| Formula | Space group | System | Functional | Largest lasting moment of a d shell in the paramagnet [μB] | Largest instantaneous moment of a d shell [μB] |
|---|---|---|---|---|---|
| MgTiFe4 | F-43m, cubic | neutral Ti on the Mg site, 24-atom cell | PBEsol+DMFT | 1.152 | 2.086 |
| Nb2Mn3Ge | R-3m, rhombohedral | - | PBEsol+DMFT | 1.082 | 2.243 |